RPBE on r²SCAN geometries predicts that an Nb atom occupying an Ti site in amorphous Ti42Si8N50 (mean over sites) (remark: not checked against measurements; a learned potential made the glass) has an energy of substitution with Nb and Ti chemical potentials taken from the bulk elements of 1.12 eV.